DFT results

1. adsorbed H$_2$ on fluorinated bixbyite-phase Y$_2$O$_3$(111) with a bridging F density of 3.1 nm⁻², intact molecule, surface coverage 0.52 nm^-2: r²SCAN+rVV10 min. d(H–Y), adsorbate H to surface Y 2.67 Å, largest H-H bond length change upon adsorption 0.009 Å